r2SCAN+rVV10 predicts that diamond(111), with one H on each top C atom, after replacing 1.1 H per nm² by F (cell area 0.88 nm²) (remark: from a provisional projection) has an average ICOHP of the F-C bonds for added F coordinated to 1 C of -10.43 eV and a mean ICOBI per F–C bond, added F with 1 C neighbours of 0.81.